Q: What does HSE give for Mg2RhAl3 in R-3m (under 10 GPa pressure)?
A: The average DOS within approximately ±0.2 eV of the Fermi level is 0.256 states/eV per atom.

Task: estimate the PBEsol+D3(BJ) result for Pu2Rh2In in P4/mbm (+4.5% shear strain between [110] and [001]).
Answer: average DOS within approximately ±0.2 eV of the Fermi level 2.694 states/eV per atom, spin polarization near the Fermi level 82.53 % and maximum local spin moment 4.571 μB

Q: What does LDA give for Zr3Ti3Sn2Ge in P-62m?
A: The average DOS within approximately ±0.2 eV of the Fermi level is 0.575 states/eV per atom.

Q: What does GGA-PBEsol give for La3Si2 in P4/mbm?
A: The average DOS within approximately ±0.2 eV of the Fermi level is 1.131 states/eV per atom.

Q: What does r²SCAN give for Sc3Pt in Cmcm?
A: The average DOS within approximately ±0.2 eV of the Fermi level is 1.302 states/eV per atom.

Q: What does OFR2 give for Ga3AlPSb3 in R3m?
A: The average DOS within approximately ±0.2 eV of the Fermi level is 0.038 states/eV per atom.

Q: What does LDA give for YScTi4Co2 in Pm (under 2.5 GPa pressure) (remark: doubtful: the average over energy may be far from the value at the Fermi level itself, and can even change the other way)?
A: The average DOS within approximately ±0.2 eV of the Fermi level is 1.282 states/eV per atom.

Q: What does GGA-PBEsol give for NbCo4Al3 in I4/mmm ((001) biaxial strain, ε = -1%)?
A: The average DOS within approximately ±0.2 eV of the Fermi level is 0.445 states/eV per atom, the spin polarization near the Fermi level is 31.86 %, the maximum local spin moment is 0.550 μB, the E_strained − E_unstrained is 2.554 meV/atom and the ⟨σ_∥⟩ (tension positive) is -2.910 GPa.

Task: estimate the HSE result for V2PdCu in P4/mmm.
Answer: average DOS within approximately ±0.2 eV of the Fermi level 0.597 states/eV per atom, average band velocity magnitude at E_F 4.281 10⁵ m/s, G_VRH 73.99 GPa, Young's modulus E in the Hill approximation 197.4 GPa, C11 250.1 GPa and C12 218.7 GPa

Task: estimate the HSE result for TaMo6Cr in Cmmm.
Answer: average DOS within approximately ±0.2 eV of the Fermi level 0.471 states/eV per atom, G_VRH 122.8 GPa, Young's modulus E in the Hill approximation 320.4 GPa, Voigt-Reuss-Hill Poisson ratio ν_VRH 0.304, longitudinal sound speed in the polycrystalline material 6.294 km/s and polycrystalline transverse sound velocity 3.337 km/s

Task: estimate the MS2 result for VNi in P4/nmm.
Answer: average DOS within approximately ±0.2 eV of the Fermi level 0.782 states/eV per atom and average band velocity magnitude at E_F 2.926 10⁵ m/s

Task: estimate the optPBE-vdW result for RuGe in C2/m (-1% uniaxial deformation along [001]).
Answer: average DOS within approximately ±0.2 eV of the Fermi level 0.675 states/eV per atom

Task: estimate the LDA result for ZrNi2Si2 in I4/mmm ((100) biaxial strain, ε = +2%).
Answer: average DOS within approximately ±0.2 eV of the Fermi level 0.616 states/eV per atom

Task: estimate the PBEsol+U result for EuCu2Si2 in I4/mmm (at 16 GPa).
Answer: average DOS within approximately ±0.2 eV of the Fermi level 0.594 states/eV per atom, spin polarization near the Fermi level 57.91 % and maximum local spin moment 6.307 μB

Q: What does LDA give for Ti3Pb5 in Pmmm?
A: The average DOS within approximately ±0.2 eV of the Fermi level is 0.695 states/eV per atom.

Q: What does WC give for Ta5W4Mo in P4/mmm (+3% uniaxial strain along [110])?
A: The average DOS within approximately ±0.2 eV of the Fermi level is 0.668 states/eV per atom.

Task: estimate the SOGGA11 result for MgScSn6 in P4/mmm (remark: doubtful).
Answer: average DOS within approximately ±0.2 eV of the Fermi level 0.445 states/eV per atom

Q: What does r2SCAN+D3(BJ)-ATM give for Pd4Ag5 in Immm?
A: The average DOS within approximately ±0.2 eV of the Fermi level is 0.372 states/eV per atom.

Q: What does HSE12 give for Lu3ScGe4 in Cm ((010) biaxial strain, ε = -1%) (remark: doubtful: the average over energy may be far from the value at the Fermi level itself, and can even change the other way)?
A: The average DOS within approximately ±0.2 eV of the Fermi level is 0.345 states/eV per atom.

Task: estimate the GGA-PBEsol result for TiW2NiSi4 in Pm (-1.2% uniaxial deformation along [010]).
Answer: average DOS within approximately ±0.2 eV of the Fermi level 0.656 states/eV per atom, E_strained − E_unstrained 0.389 meV/atom and uniaxial stress (tension positive) -0.984 GPa

Task: estimate the GGA-PBEsol result for CrRh6Au in P4/mmm.
Answer: average DOS within approximately ±0.2 eV of the Fermi level 1.043 states/eV per atom, spin polarization near the Fermi level 11.51 %, G_VRH 141.2 GPa, Young's modulus E in the Hill approximation 360.8 GPa, C11 408.6 GPa and C12 218.9 GPa

Task: estimate the r²SCAN result for PdAs2O6 (palladium(II) metaarsenate) in P-31m.
Answer: average DOS within approximately ±0.2 eV of the Fermi level 0.442 states/eV per atom

Task: estimate the TASK result for TiPd2 in I4/mmm (-3% uniaxial deformation along [100]).
Answer: average DOS within approximately ±0.2 eV of the Fermi level 0.481 states/eV per atom and average band velocity magnitude at E_F 4.181 10⁵ m/s

Task: estimate the WC result for Y2ZrO3 in P-3m1.
Answer: average DOS within approximately ±0.2 eV of the Fermi level 0.411 states/eV per atom

Task: estimate the EV93 result for BaPbAu2As2 in P-3m1 (at the lattice parameters of BaCaAu2As2).
Answer: average DOS within approximately ±0.2 eV of the Fermi level 0.117 states/eV per atom

Task: estimate the HSE result for TiIr in P4/mmm (+1.6% uniaxial strain along [110]).
Answer: average DOS within approximately ±0.2 eV of the Fermi level 0.591 states/eV per atom, average band velocity magnitude at E_F 5.677 10⁵ m/s, E_strained − E_unstrained 2.072 meV/atom and uniaxial stress (tension positive) 2.952 GPa

Task: estimate the GGA-PBEsol result for Rb2AgRuF6 in Fm-3m (remark: doubtful: the average over energy may be far from the value at the Fermi level itself, and can even change the other way).
Answer: average DOS within approximately ±0.2 eV of the Fermi level 0.830 states/eV per atom

Task: estimate the LDA result for W2RuNi2Si4 in P3m1.
Answer: average DOS within approximately ±0.2 eV of the Fermi level 0.416 states/eV per atom

Q: What does GGA-PBEsol give for Zr4Ti2VBi in Amm2?
A: The average DOS within approximately ±0.2 eV of the Fermi level is 1.293 states/eV per atom, the G_VRH is 34.23 GPa, the Young's modulus E in the Hill approximation is 92.69 GPa, the Voigt-Reuss-Hill Poisson ratio ν_VRH is 0.354, the longitudinal sound speed in the polycrystalline material is 4.480 km/s and the polycrystalline transverse sound velocity is 2.129 km/s.

Q: What does PBEsol+SOC give for VBAsO in P4/nmm?
A: The average DOS within approximately ±0.2 eV of the Fermi level is 0.446 states/eV per atom, the maximum local spin moment is 2.293 μB and the largest single-atom μ_orb (magnitude) is 0.041 μB.

Q: What does r²SCAN give for Ca3LaSe4 in Cmmm (-2.25% uniaxial deformation along [010])?
A: The average DOS within approximately ±0.2 eV of the Fermi level is 0.270 states/eV per atom, the E_strained − E_unstrained is 5.889 meV/atom and the uniaxial stress (tension positive) is -3.217 GPa.

Task: estimate the HSE result for Hf3ZrSi2Te2 in P3m1.
Answer: average DOS within approximately ±0.2 eV of the Fermi level 0.196 states/eV per atom